derived from HSE06, and from the study of doping limits (r2SCAN, against HSE06's band edges) predicts that Ti2CaBaO6 (No. 38) has a separation of the n-type and p-type Fermi-level pinning energies of 3.55 eV.

derived from HSE06, and from the study of doping limits (r2SCAN, against HSE06's band edges) gives IrPSe (No. 198) a separation of the n-type and p-type Fermi-level pinning energies of 1.80 eV.

derived from HSE06, and from the study of doping limits (r2SCAN+rVV10, against HSE06's band edges) gives CuBe2GaTe4 (I-4) a separation of the n-type and p-type Fermi-level pinning energies of 0.96 eV.

derived from HSE06, and from the study of doping limits (r2SCAN+rVV10, against HSE06's band edges) gives CsLuCdTe3 (Cmcm) a separation of the n-type and p-type Fermi-level pinning energies of 2.05 eV.

derived from HSE06, and from the study of doping limits (r2SCAN, against HSE06's band edges) predicts that LiCuIn2Te4 (I-4) has a separation of the n-type and p-type Fermi-level pinning energies of 1.01 eV.

derived from HSE06, and from the study of doping limits (r2SCAN+rVV10, against HSE06's band edges) predicts that Cd2Ge2As3P (No. 5) has a separation of the n-type and p-type Fermi-level pinning energies of 1.43 eV.

derived from HSE06, and from the study of doping limits (r2SCAN, against HSE06's band edges) gives chalcopyrite GaCuS2 a separation of the n-type and p-type Fermi-level pinning energies of 1.77 eV.

derived from HSE06, and from the study of doping limits (r2SCAN, against HSE06's band edges) predicts that Al2GeSe (No. 122) has a separation of the n-type and p-type Fermi-level pinning energies of 1.15 eV.

derived from HSE06, and from the study of doping limits (r2SCAN, against HSE06's band edges) gives BaGe2 (Pnma) a separation of the n-type and p-type Fermi-level pinning energies of 1.86 eV.

derived from HSE06, and from the study of doping limits (r2SCAN, against HSE06's band edges) gives LiKTe (No. 129) a separation of the n-type and p-type Fermi-level pinning energies of 3.71 eV.

derived from HSE06, and from the study of doping limits (r2SCAN, against HSE06's band edges) gives MgAgAs-type PtTiGe a separation of the n-type and p-type Fermi-level pinning energies of 1.92 eV.

derived from HSE06, and from the study of doping limits (r2SCAN+rVV10, against HSE06's band edges) predicts that GaHg2AgTe4 (No. 121) has a separation of the n-type and p-type Fermi-level pinning energies of 0.48 eV.

derived from HSE06, and from the study of doping limits (r2SCAN+rVV10, against HSE06's band edges) predicts that YRbTe2 (No. 194) has a separation of the n-type and p-type Fermi-level pinning energies of 3.62 eV.

derived from HSE06, and from the study of doping limits (r2SCAN+rVV10, against HSE06's band edges) predicts that CdGe2O5 (No. 2) has a separation of the n-type and p-type Fermi-level pinning energies of 3.16 eV.

derived from HSE06, and from the study of doping limits (r2SCAN+rVV10, against HSE06's band edges) gives zinc-blende BP (F-43m) a separation of the n-type and p-type Fermi-level pinning energies of 3.91 eV.

derived from HSE06, and from the study of doping limits (r2SCAN+rVV10, against HSE06's band edges) gives Sn2Zn2Sb3As (No. 5) a separation of the n-type and p-type Fermi-level pinning energies of 0.97 eV.

derived from HSE06, and from the study of doping limits (r2SCAN+rVV10, against HSE06's band edges) gives Al2AsP (P-4m2) a separation of the n-type and p-type Fermi-level pinning energies of 3.16 eV.

derived from HSE06, and from the study of doping limits (r2SCAN, against HSE06's band edges) gives ZnCd4O5 (No. 160) a separation of the n-type and p-type Fermi-level pinning energies of 2.45 eV.

derived from HSE06, and from the study of doping limits (r2SCAN+rVV10, against HSE06's band edges) predicts that ZnCd3Se4 (No. 215) has a separation of the n-type and p-type Fermi-level pinning energies of 2.58 eV.

derived from HSE06, and from the study of doping limits (r2SCAN+rVV10, against HSE06's band edges) predicts that In3GaP4 (I-42m) has a separation of the n-type and p-type Fermi-level pinning energies of 2.63 eV.

derived from HSE06, and from the study of doping limits (r2SCAN, against HSE06's band edges) predicts that Sc2MgTe4 (No. 12) has a separation of the n-type and p-type Fermi-level pinning energies of 0.74 eV.

derived from HSE06, and from the study of doping limits (r2SCAN, against HSE06's band edges) predicts that ZrLu2O5 (No. 15) has a separation of the n-type and p-type Fermi-level pinning energies of 2.86 eV.

derived from HSE06, and from the study of doping limits (r2SCAN, against HSE06's band edges) gives AlIn2N3 (No. 36) a separation of the n-type and p-type Fermi-level pinning energies of 3.56 eV.

derived from HSE06, and from the study of doping limits (r2SCAN+rVV10, against HSE06's band edges) predicts that herzenbergite (SnS) has a separation of the n-type and p-type Fermi-level pinning energies of 1.52 eV.